DFT results

Crystal  System  Functional  Remark  Result
amorphous La2O3  Au on La's site, mean over sites  HSE06 hybrid DFT  this method missed its lab check; a learned potential made the glass; only 1 of 5 sites gave a value  vertical level above valence band (charge 0 to +1) -0.16 eV; vertical level below conduction band (charge 0 to +1) 4.82 eV
amorphous Si-B-Zr-O (cation ratio Si:B:Zr = 71:23:6)  -  r2SCAN meta-GGA  a learned potential made the glass  static dielectric constant 4.214
amorphous Nb-doped TiO2 (12 cation % Nb)  -  r2SCAN+rVV10  a learned potential made the glass; this method failed its lab check; its conductivities tend to be low  Allen-Feldman thermal conductivity (600 K) 1.35 W/(m K)
amorphous Zr67Sc21Hf12 oxynitride with 49% N  -  r2SCAN+rVV10  a learned potential made the glass  mean Born charge (Hf) 4.92 e; mean Born charge (N) -3.43 e; mean Born charge (O) -2.77 e; mean Born charge (Sc) 3.80 e; mean Born charge (Zr) 4.97 e
amorphous Zn-Si-Al-O (cation ratio Zn:Si:Al = 58:29:13)  -  r2SCAN with HSE06's shift  a learned potential made the glass  refractive index at 633 nm 1.754
amorphous germanium-tellurium-selenium (18 at.% Ge, 32 at.% Te and 50 at.% Se)  -  r2SCAN+rVV10  a learned potential made the glass  mean Born charge (Ge) 2.48 e; mean Born charge (Se) -1.16 e; mean Born charge (Te) 0.42 e
amorphous Mg-Si-O (cation ratio Mg:Si = 63:37)  -  r2SCAN meta-GGA  a learned potential made the glass  formation energy -2.920 eV/atom
amorphous Zr2Al2O7  aluminum-site tin (Sn(Al)), mean over sites  HSE06 hybrid DFT  this method missed its lab check; a learned potential made the glass; only 2 of 6 sites gave a value  vertical level above valence band (charge +1 to 0) 4.69 eV; vertical level below conduction band (charge +1 to 0) 0.33 eV
amorphous titanium-lanthanum-niobium (55 at.% Ti, 27 at.% La and 18 at.% Nb)  -  r2SCAN meta-GGA  a learned potential made the glass; the alloy has partly unmixed; not converged  thermopower at 300 K 0.1 μV/K
amorphous InGaZnO4  interstitial Cl, mean over sites  HSE06 hybrid DFT  this method failed its lab check; a learned potential made the glass  effective correlation energy U (charge 0) -0.68 eV
amorphous germanium-sulfur (36 at.% Ge and 64 at.% S)  -  r2SCAN+rVV10  a learned potential made the glass  density 2.88 g/cm³
amorphous Al-Pb-Ge-Zr-O (cation ratio Al:Pb:Ge:Zr = 46:23:16:15)  -  r2SCAN+rVV10  a learned potential made the glass; this method failed its lab check; its conductivities tend to be low  Allen-Feldman thermal conductivity at 300 K 0.675 W/(m K); thermal diffusivity at 300 K 0.320 mm²/s